DFT results

- rock-salt NaF (Fm-3m, No. 225): HSE06+BSE binding energy of the lowest direct exciton 1.909 eV, energy of the lowest bright exciton 6.723 eV, refractive index at 589 nm with excitons 1.415; vs measured: exciton binding energy 0.8 eV (tightly bound (Frenkel) exciton), refractive index 1.3258 (villiaumite, at 589 nm)
- Rb2SeF4Br2 (I4/mmm, No. 139): PBEsol+D3(BJ) (remark: doubtful: it includes the strain energy of another functional's geometry) formation energy -2.0 eV per atom
- alpha-Bi2SeO5, +3% equibiaxial strain in (001): M06-HF calculated smallest direct gap 10.46 eV
- MnNiCu2 intermetallic (I-4m2, No. 119): MACE-MPA-0 (machine-learned potential) (remark: without LO-TO splitting) highest zone-center phonon 230 cm⁻¹
- magnesium copper phosphide MgCu4P2 (P42/mnm, No. 136), -2.4% equibiaxial strain in (001): SevenNet-0 (machine-learned potential) energy relative to the unstrained cell 6.391 meV/atom, mean in-plane stress, positive in tension -3.190 GPa
- 10H-SiC (P3m1), at 16 GPa: LDA calculated band gap 2.0 eV; vs measured: SiC (4H) at ambient pressure: band gap 3.2 eV (approximate value)
- body-centered cubic Na, -0.75% equibiaxial strain in (111): HISS density of states within about 0.2 eV of the Fermi level 0.413 states/eV per atom, mean Fermi velocity 12.05 10⁵ m/s
- BeMgGe2As4 (I-42m, No. 121): PBEsol (remark: without LO-TO splitting) highest zone-center phonon 517 cm⁻¹
- In2Ga3As4Sb (R3m, No. 160), +1% equibiaxial strain in (0001): GFN1-xTB (tight binding) volume 26 Å³ per atom
- Cs2BaCaZnSe4 (Cm, No. 8), +3% biaxial strain parallel to (010), zero out-of-plane strain: HSE06 calculated band gap 2.5 eV
- rubidium yttrium indium chloride RbYIn2Cl6 (R3, No. 146): SevenNet-0 (machine-learned potential) (remark: without LO-TO splitting) highest zone-center phonon 249 cm⁻¹
- calcium lanthanum lithium sulfide CaLaLiS3 (C2/m, No. 12), keeping the CaYLiS3 lattice: DD-r2SCANH+SOC calculated smallest direct gap 2.946 eV